First-principles data

Formula; Symmetry; System; Functional; Remark; Result
CaHOBr; P63mc; -; SevenNet-l3i5 (machine-learned potential); without LO-TO splitting; top zone-centre optical mode 3625 cm-1
YSbO3; R3m; -; SCAN+rVV10; -; effective mass of electrons 0.66 mₑ
VWB2; Amm2; at 10 GPa; AM05; -; volume 9.3 A^3/atom
low-pressure Mg3BN3; -; -1.5% uniaxial strain along [1-100]; DFT-r2SCAN; -; computed E_g^dir 1.806 eV
La2AlGa; Amm2; on the lattice of La2AlSi; DFT-r2SCAN; -; computed energy gap 0.00 eV
VMn2; I4/mmm; -; MACE-MPA-0 (machine-learned potential); -; formation energy -0.17 eV/atom
RuAg3; P-6m2; -; HISS; doubtful; maximum local spin moment 1.870 μB
Ge5SiN8; F-43m; -0.75% biaxial strain in the (111) plane; DFT-PBEsol; -; volume 9.6 A^3/atom
Sb2S2Te; R3m; -; r2SCAN+rVV10; -; harmonic average of the effective mass of holes over crystal directions 0.307 mₑ
Cs2RbKI4; Cmmm; -; DFT-HSE06; -; compression modulus 9 GPa
Ru2Rh; R32; -; vdW-DF-C09; -; density of states within about 0.2 eV of the Fermi energy 0.862 states/eV per atom
KLiSe6At2; R3; -; PBE0; -; computed E_g^dir 2.487 eV
Zr4AgGa; I422; -; PET-OMat-S (machine-learned potential); -; lowest ω_opt(Γ) (< 0 if imaginary) 81.32 cm-1
LaPtBr; P-3m1; -; PET-OMat-S+D3(BJ) (machine-learned potential); -; volume 28.9 A^3/atom
RbKPdH2; I4mm; -; DFT-HSE06; doubtful: it includes the strain energy of another functional's geometry; formation energy -0.32 eV/atom
SrTiSi2O7; Cmcm; -; SevenNet-l3i5+D3(BJ) (machine-learned potential); -; volume 12.6 A^3/atom